Simulation summary

When the band of the antisymmetric N-C stretch of CH3 bonded to N (mixed with the skeletal bend at Al bonded to four N; one mode per cell) at the reacting site after the step SiMe3(NMe2) → SiMe3* + NMe2* on bare AlN(10-10) (0.9 nm² per periodic cell) is calculated with DFT (PBEsol) (remark: not checked against measurements; the product may have lower forms), the absolute IR intensity A per cell (E-field perpendicular to the surface) is 0.1 km/mol.

When the reactant complex of the gas-phase reaction RuCp2 + SiH(OSiH3)3 → RuHCp + Si(OSiH3)3(cyclo[CHCHCHCHCH]) (singlet; second reactant: a molecular model of a hydride; surface modeled: silica) is calculated with ωB97X-D3(BJ), the d(Si–C) for the bond formed by the reaction is 2.91 angstrom and the Mayer bond index of the Si-C bond that the reaction creates is 0.16.

We ran rev-vdW-DF2 on CH3C(O)CHC(CH2)O on the mixed aluminum/iridium-terminated IrAl (110) surface (remark: this method missed its lab check) and found that its E_f [CH4(g)/H2O(g)/H2(g) reference] is 4.11 eV.

We ran r2SCAN-D4//ωB97X-D3(BJ) on the gas-phase ion-pair formation e⁻ + Al(NEtMe)2 → Al(NEtMe)⁺ + NEtMe⁻ + e⁻ (remark: not checked against measurements) and found that its Eth (thermochemical, 0 K) is 9.14 eV.

We ran DFT (PBEsol) on monoclinic (P21/c) HfO2 with Co on 6.25% of the cation sites and compensating vacancies on 3.12% of the O sites (stress-free, one quasi-random Hf30Co2O62 cell) (remark: not checked against measurements) and found that its min(apc, bpc, cpc) is 5.105 angstrom, its intermediate-length cell edge in the pseudocubic setting is 5.154 angstrom and its longest edge of the pseudocubic cell is 5.274 angstrom.

We ran r2SCAN meta-GGA on an O atom (bonded to 1 In and 3 Zn; 3.74 Å from the defect) at interstitial H (charge -1; as H on metal; nearest metals Zn at 1.7 Å, Zn at 1.8 Å, Zn at 2.2 Å, Zn at 2.7 Å and Zn at 2.9 Å) in In-Ga-Zn oxide (amorphous, 1:1:4 metal atomic ratio) (remark: not checked against measurements; a learned potential made the glass; usually not the lowest form at this charge; without the cell's charged background, about 0.2 eV higher per unit of positive charge; with the core hole its sign may differ) and found that its initial-state ΔBE(O 1s) vs. the O mean in the defect-free film is 0.23 eV and its O 1s BE shift (initial state only, same atom, defective minus pristine) is 0.04 eV.

We ran RPBE//rev-vdW-DF2 on the reaction HCl* → Cl* + H* on Ir(111) (remark: the reactant is unbound in this method, so this means little) and found that its barrier height from the adsorbed reactant to the transition state is 0.06 eV.

We ran HSE06 + a hydrogenic model with r2SCAN's band mass on an interstitial lithium atom in zinc blende boron phosphide (remark: a lower state may be missing; this method missed its lab check) and found that its (+/0) thermodynamic transition level above the valence band edge is 1.91 eV and its (+/0) thermodynamic transition level below the conduction band edge is 0.06 eV.

When the gas-phase reaction WOI3 → WI3 + O is calculated with PBE0-D3(BJ) (remark: not checked against measurements), the ΔHr(T = 298 K) is 661.4 kJ/mol and the reaction entropy at 298 K and 1 bar is 128 J/(mol K).

When the gas-phase dissociative electron attachment e⁻ + MoOCl(NMe2) → MoCl(NMe2)⁻ + O is calculated with B2GP-PLYP-D3(BJ)//ωB97X-D3(BJ) (remark: not checked against measurements; a ground state's spin is unsure), the Eth (thermochemical, 0 K) is 5.75 eV.

When a Ga atom (bonded to 5 O; to 4 O without the defect; 3.24 Å from the defect) at interstitial H (charge -1; as a hydroxyl; nearest metals Zn at 2.3 Å, In at 2.5 Å, In at 2.6 Å, In at 2.7 Å and In at 2.9 Å) in amorphous InGaZnO4 (cooled at 270 K/ps) is calculated with r2SCAN meta-GGA (remark: not checked against measurements; a learned potential made the glass; metals trap two of the electrons, and in HSE06 such forms are almost never as stable as charge +1; without the cell's charged background, about 0.2 eV higher per unit of positive charge; with the core hole its sign may differ), the initial-state ΔBE(Ga 1s) vs. the Ga mean in the defect-free film is 0.50 eV and the Ga 1s BE shift (initial state only, same atom, defective minus pristine) is -0.10 eV.

We ran DLPNO-CCSD(T)/CBS//B3LYP-D4 plus ωB97M-V/SMD solvation on the aqueous cleavage of the Si-N bond of Si(NH2)2F-NHSiH3 (a cluster model of silicon nitride) by HF (1 further explicit water, etchant at 1 mol/L, associative path) (remark: this method missed its lab check) and found that its ΔG of the reactant complex vs. separated reactants (25 °C) is 26.3 kJ/mol, its G(TS1) − G(separated reactants) for Si–F formation at 25 °C is 37.3 kJ/mol, its free-energy difference at 25 °C (first intermediate, an adduct, minus separated reactants) is -54.8 kJ/mol, its free energy of the second transition state (2 hydrogen transfers) with respect to the isolated reactants at 25 °C is 35.1 kJ/mol, its relative Gibbs energy of the adduct INT2 (25 °C, separated reactants as zero) is -18.3 kJ/mol and its free energy of the third transition state (Si-N bond breaking) with respect to the isolated reactants at 25 °C is -15.8 kJ/mol.

When one CO2 molecule in amorphous H12Si108 (a-Si:H, 10 at.% H) (lowest-energy site in one cell, centered 2.53 Å from the nearest atom of the pristine glass, shortest contact O–H 2.52 Å) is calculated with rev-vdW-DF2 on r2SCAN+rVV10 geometries (remark: not checked against measurements; a learned potential made the glass; for the intact gas, which may also react with the glass), the incorporation energy E_inc (free-gas reference, negative means bound) is -0.26 eV.

When an added O atom (bonded to 1 C at 1.41 Å and 2 Si at 1.79 Å; 0.8 Å into the 4H-SiC from the interface at the C face (000-1) of 4H-SiC) at interstitial O (charge +1; spin moment 1 μB; 0.8 Å into the 4H-SiC from the interface at the C face (000-1) of 4H-SiC) in a stack of nitrided SiO2 on the (0001) and (000-1) faces of 4H-SiC is calculated with HSE06 ΔSCF (remark: atoms' shifts narrowly missed their lab check; one small model of the interface; the mean of any spin-split line; a lower structure may be missing; includes this model's interface dipole), the ΔEB(O 1s) referenced to the average line position inside the a-SiO2 layer without the defect is 2.45 eV.

We ran scalar-relativistic CCSD(T) on the isolated neutral Ne–S diatomic system (lowest potential curve found, separated-atom asymptote set to zero) (remark: not checked against measurements) and found that its interaction energy ΔE_int at 0.8 Å is 87.23 eV, its interaction energy ΔE_int at 0.9 Å is 52.32 eV, its interaction energy ΔE_int at 1 Å is 32.33 eV, its interaction energy ΔE_int at 1.1 Å is 20.57 eV, its interaction energy ΔE_int at 1.2 Å is 13.47 eV and its interaction energy ΔE_int at 1.3 Å is 9.094 eV.

When a slab model of the orthorhombic Pca21 HfO2 (110) surface (free-standing, 8 cation layers) (polar axis: c, adsorbed HF: 3 per face, cell area: 36 Å²) is calculated with r2SCAN+rVV10 (remark: not checked against measurements), the specific surface energy (mean of both faces, relative to the crystal and free HF at 0 K) is -0.96 J/m2, the energy measured from the monoclinic (P21/c) bulk and a reservoir of free HF at 0 K is -228.5 meV per cation, the parent bulk phase energy with the monoclinic (P21/c) bulk set to zero is 44.8 meV per cation and the average adsorption energy E_ads per HF molecule, referenced to the clean slab (negative if favourable) is -2.303 eV.

When P bound to the Ti vacancy in titanium aluminide (P4/mmm) is calculated with PBEsol on rescaled r2SCAN geometries (remark: not checked against measurements; run without spin, though r2SCAN would give the crystal moments), the common logarithm of the vacancy content per matrix atom that puts half of the P in P–vacancy complexes at 100 °C is -47.1, the common logarithm of the vacancy content per matrix atom that puts half of the P in P–vacancy complexes at 400 °C is -27.1 and the common logarithm of the vacancy content per matrix atom that puts half of the P in P–vacancy complexes at 800 °C is -17.8.

When the reaction MoCl5 → MoCl4* + Cl* at a full inhibitor layer of pinacolborane (bound by HBpin → BC6H12O2* + ½ H2; 2.6 per nm²) on clean Mo(110) (in-plane cell area 1.54 nm², pressure of the gas 10 Pa) is calculated with transition-state theory on r2SCAN+rVV10 (remark: not checked against measurements; a product has no bond to the surface, and might desorb; an unconfirmed saddle; each molecule is taken to wait as the bound ion; with estimated vibrations), the log10 of the rate constant of the reverse reaction in s⁻¹ at 400 °C is 1.0.

We ran r2SCAN meta-GGA on vacancy-assisted tungsten migration in divanadium nitride (P-31m) (occupying the V lattice site, associated with a missing V atom) (remark: not checked against measurements) and found that its Eb(solute–vacancy), with Eb > 0 for attraction is 0.29 eV.

When the aqueous cleavage of the Si-Si bond of SiH(OH)-SiH2 in the ring SiH(OH)(SiH2)4 (a cluster model of amorphous silicon) by F⁻ (3 further explicit waters, etchant at 1 mol/L, associative path) is calculated with r2SCAN-D4/SMD//B3LYP-D4 (remark: this method missed its lab check), the Δ‡G at 25 °C (greatest increase from the reactants or any preceding local minimum) is 38.2 kJ/mol and the log10(k_Eyring/s⁻¹) per bond at 25 °C with 1 mol/L etchant is 6.1.

We ran DFT (PBEsol) on C15 YIr2 (Fd-3m) (r2SCAN structure) and found that its average Fermi velocity is 3.15 ×10⁵ m/s.

We ran ωB97M-V//r2SCAN+rVV10 on the ligand transfer F* + BCl3 → Cl* + BFCl2, which hands Cl to a top La atom (originally bonded to 9 F) on (0001)-oriented LaF3 surface (1.33 nm² slab cell) (remark: not checked against measurements) and found that its adsorption energy before reaction (negative if bound) is -1.40 eV, its reaction energy ΔE = E(separated products) − E(separated reactants) is -0.83 eV, its reaction energy before product desorption, relative to the separated reactants is -1.32 eV and its product desorption energy is 0.49 eV.

We ran optB88-vdW//rev-vdW-DF2 on the elementary step P(CH3)2* → PCH3* + CH3* on θ-CuAl2(001) with Al termination (remark: not checked against measurements) and found that its ΔrE for separately adsorbed species is -0.48 eV.

We ran harmonic free energies on optB88-vdW//rev-vdW-DF2 on an adlayer of atomic I on Al-terminated NiAl(100) (1.0 nm² cell) (remark: not checked against measurements; rough, and ignores reactions) and found that its equilibrium adsorbate coverage at 200 °C, p(I2) = 10 Pa is 7.0 per nm², its equilibrium adsorbate coverage at 300 °C, p(I2) = 10 Pa is 7.0 per nm² and its equilibrium adsorbate coverage at 400 °C, p(I2) = 10 Pa is 7.0 per nm².

We ran B3LYP-D4/C-PCM on the first transition state in the aqueous cleavage of the Si-F bond of Si(OSiH3)(OH)2-F (a cluster model of fluorinated SiO2) by OH⁻ (3 further explicit waters, etchant at 1 mol/L, associative path; at this point: Si-O forms and 2 H transfers) and found that its Si–F(leaving group) distance is 1.670 angstrom, its absolute value of the imaginary frequency is 200 1/cm, its incipient Si–O bond length is 2.138 angstrom and its angle θ between the incipient bond and the bond to the leaving group (LG) is 178 °.

We ran ωB97M-V//ωB97X-D3(BJ) on gaseous GaMe2I (name: iododimethylgallium) and found that its √⟨r²⟩ of the excess-electron orbital at the anion's equilibrium structure is 2.2 angstrom.

When N on O's site next to interstitial H in β-Ga2O3 (C2/m) (charge +1, spin 1/2, on the O site with 3 Ga at a mean 1.87 Å, about C1 symmetry, nucleus: Ga with 5 O at 1.95 to 2.11 Å and 1 N at 1.96 Å, 1.96 Å from the atom with the most spin) is calculated with PBEsol on HSE06 geometries (remark: this charge is never the stable one; the isotropic part lacks core polarization), the A_iso(⁶⁹Ga) is -98.0 MHz and the ⁶⁹Ga anisotropic hyperfine parameter b (A∥ = a + 2b) is 1.67 MHz.

We ran r2SCAN-D4/SMD//B3LYP-D4 on the aqueous cleavage of the Si-O bond of Si(OH)3-OH by water (helped by H3PO4) (associative attack at 1 molar etchant, with 3 more water molecules included explicitly) (remark: this method missed its lab check; in ωB97M-V/SMD it lies below a neighboring minimum, so is no barrier from that side) and found that its Gibbs activation energy ΔG‡ of TS1 measured from the separate reactants (2 H transfers with formation of the Si-O bond, 25 °C) is 64.1 kJ/mol, its relative Gibbs energy of TS2 (hydrogen transfer, 25 °C, separated reactants as zero) is 62.3 kJ/mol and its free energy of the third transition state (Si-O bond breaking) with respect to the isolated reactants at 25 °C is 61.6 kJ/mol.

When Cl on O's site in amorphous In-Zn oxide (In:Zn = 1:2) is calculated with HSE06 (relaxed in HSE06) (remark: a learned potential made the glass; not checked against measurements; some of its traps are shallow in r2SCAN, and may ionise in a larger cell), the standard deviation over sites of the Fermi level at which charge states +1 and -1 have equal formation energy is 0.48 eV.

We ran r2SCAN+rVV10 on Ti adatom on porous free-standing graphene lacking one six-atom ring, with 6 in-plane N atoms taking the place of the rim atoms (adatom at its binding site) (remark: the spin state depends on the k-mesh) and found that its Hirshfeld moment on Ti is 1.81 μ_B and its total magnetic moment is 1.99 μ_B.

We ran r2SCAN meta-GGA on Cr5B3 (I4/mcm) (structure optimized with r2SCAN) and found that its ballistic conductance per unit area across the (001) plane is 0.983 ×10¹⁵ S/m², its ballistic conductance per unit area across the (100) plane is 0.913 ×10¹⁵ S/m², its ballistic conductance per unit area across the (110) plane is 0.909 ×10¹⁵ S/m², its ballistic conductance per unit area across the (101) plane is 0.948 ×10¹⁵ S/m² and its ballistic conductance per unit area across the (111) plane is 0.939 ×10¹⁵ S/m².

When a Zn atom (bonded to 4 O and 1 H; to 5 O without the defect; 1.85 Å from the defect) at an O vacancy holding one H (charge +1; as H on metal; the missing O was bonded to 2 Ga and 1 Zn; nearest metals Ga at 1.8 Å, Zn at 1.9 Å, Zn at 2.5 Å, Ga at 3.2 Å and Zn at 3.6 Å) in amorphous ternary oxide containing gallium and zinc in a mole ratio of 1 to 2 is calculated with r2SCAN meta-GGA (remark: such values missed their lab check; a learned potential made the glass; includes a lasting rearrangement of the glass; the sign means little, as η is near 1), the ⁶⁷Zn NQCC (C_Q) is 22.7 MHz and the EFG tensor asymmetry is 0.98.